1. adsorbate-free wurtzite-type ZnO(10-10), surface O atom (bonded to 2 Zn, and to Al of the adsorbate; 0.1 Å above the adsorbate-free surface's top heavy atom) beside the adsorbed product of the step AlMe2* → AlMe* + Me* (earlier: AlMe3 monomer dissociates at its bond to Me), surface concentration Γ = 0.75 nm⁻²: HSE06 ΔSCF on r2SCAN+rVV10 geometries (remark: its lab check passed, but had no case like this; the product may have lower forms) core-level O 1s binding energy (from the vacuum level of the adsorbate-free surface, calibrated to one measured line) 535.12 eV, core-level O 1s binding-energy shift (relative to the substrate's own line) -0.25 eV
2. clean monoclinic HfO2(001) slab, surface O atom (bonded to Hf, and to Cl of the adsorbate; 0.6 Å above the adsorbate-free surface's top heavy atom) beside reacted ClF3 (split into ClF (on O) and 2 × F (on Hf)), surface concentration Γ = 0.95 nm⁻²: PBEsol ΔSCF on r2SCAN+rVV10 geometries (remark: its lab check passed, but had no case like this; the surface is metastable, as it has a lower form; other products may be lower) core-level O 1s binding energy (from the vacuum level of the adsorbate-free surface, calibrated to one measured line) 538.31 eV, core-level O 1s binding-energy shift (relative to the substrate's own line) 2.13 eV
3. α-cristobalite SiO2(101) with 4.9 single silanols per nm², surface O atom (bonded to Si, and to Mo of the adsorbate; 0.4 Å below the adsorbate-free surface's top heavy atom) beside the adsorbed product of the step O-Mo(NtBu)2(NMe2)* + H2S → O-Mo(NtBu)2(SH)* + HNMe2 (earlier: Mo(NtBu)2(NMe2)2 binds at O-H and loses NMe2 as HNMe2), coverage 0.61 per nm²: HSE06 ΔSCF on r2SCAN+rVV10 geometries (remark: its lab check passed, but had no case like this; the product may have lower forms) core-level O 1s binding energy (from the vacuum level of the adsorbate-free surface, calibrated to one measured line) 536.74 eV, core-level O 1s binding-energy shift (relative to the substrate's own line) -1.21 eV
4. bare α-Al2O3(0001), surface O atom (bonded to 2 Al, and to C of the adsorbate; 0.4 Å above the adsorbate-free surface's top heavy atom) beside intact adsorbed dicobalt hexacarbonyl tert-butylacetylene, coverage 0.73 per nm²: PBEsol ΔSCF on r2SCAN+rVV10 geometries (remark: its lab check passed, but had no case like this; a bond of the surface opens) core-level O 1s binding energy (from the vacuum level of the adsorbate-free surface, calibrated to one measured line) 537.96 eV, core-level O 1s binding-energy shift (relative to the substrate's own line) 2.50 eV
5. clean h-La2O3(0001) surface, surface O atom (bonded to 3 La, and to N of the adsorbate; 0.6 Å above the adsorbate-free surface's top heavy atom) beside reacted NF3 (split into NO (with O from the slab, on La and O) and 3 × F (on La)), surface concentration Γ = 0.83 nm⁻²: HSE06 ΔSCF on r2SCAN+rVV10 geometries (remark: its lab check passed, but had no case like this; other products may be lower; a little less sure, as it converged slowly) core-level O 1s binding energy (from the vacuum level of the adsorbate-free surface, calibrated to one measured line) 536.89 eV